DFT results

We ran DFT-r2SCAN on trigonal In2Li7 (P-3m1) and found that its formation energy is -0.26 eV per atom.

When orthorhombic SnInSc (Cmcm) is calculated with DFT-r2SCAN, the formation energy is -0.48 eV per atom.

When monoclinic ordered Sb2Te1.5Se1.5 (Cm) is calculated with r2SCAN+D4, the formation energy is -0.21 eV per atom.

We ran DFT-r2SCAN on NaCl-type rhodium monohydride (no spin) and found that its formation energy is 0.07 eV per atom.

When monoclinic Al2Si2O7 (C2/c) is calculated with DFT-HSE06, the formation energy is -3.02 eV per atom. Measurements on Al2Si2O7 (metakaolinite) find a formation enthalpy of -792.7 kcal/mol (298 K).

We ran DFT-r2SCAN on Y6O (Pnma) and found that its formation energy is -0.85 eV per atom.

We ran r2SCAN+rVV10 on K3GeTe3 (C2/c) and found that its formation energy is -0.95 eV per atom.

We ran DFT-r2SCAN on rhombohedral ordered Hf0.5Zr1.5C (R-3m) and found that its formation energy is -0.75 eV per atom.

We ran DFT-r2SCAN on Ga2Te5 (I4/m) and found that its formation energy is -0.30 eV per atom.

When monoclinic Bi3La12AsO28 (C2/m) is calculated with r2SCANh, the formation energy is -2.96 eV per atom.

We ran r2SCANh on triclinic ZrGe8Si15S48 (P1) and found that its formation energy is -0.62 eV per atom.

When monoclinic GeC6P2H18Cl4 (P21/c) is calculated with r2SCAN+rVV10, the formation energy is -0.40 eV per atom.

When ZnMnFe4O8 (F-43m) is calculated with r2SCAN+U, the formation energy is -1.77 eV per atom.

We ran DFT-HSE06 on monoclinic Ga3SiCN3 (Pm) and found that its formation energy is -0.52 eV per atom.

When MgNi4O5(O2)2 (P2/c) is calculated with DFT-r2SCAN, the formation energy is -0.94 eV per atom.

When Ca2Ge3O8 (R-3m) is calculated with DFT-HSE06, the formation energy is -2.18 eV per atom.

When monoclinic Zn16PbSi7O40 (Cm) is calculated with DFT-r2SCAN, the formation energy is -1.74 eV per atom.

We ran DFT-r2SCAN on rutile SnO2 (P42/mnm) and found that its formation energy is -1.86 eV per atom. When it is measured, the formation enthalpy is -138.8 kcal/mol (rutile).

When RbTlSe3 (Cmc21) is calculated with DFT-r2SCAN, the formation energy is -0.62 eV per atom.

We ran DFT-r2SCAN on tetragonal Cu2V3 (I4/mmm) and found that its formation energy is 0.00 eV per atom.

We ran DFT-r2SCAN on sulvanite-type copper vanadium telluride and found that its formation energy is -0.30 eV per atom.

When tetragonal In2Zn5Te8 (I-4m2) is calculated with DFT-r2SCAN, the formation energy is -0.53 eV per atom.

When monoclinic ZnRbBr3 (C2/c) is calculated with r2SCAN+rVV10, the formation energy is -1.39 eV per atom.

When tetragonal Sn8Be16TcGe7As32 (P-4) is calculated with DFT-r2SCAN, the formation energy is -0.21 eV per atom.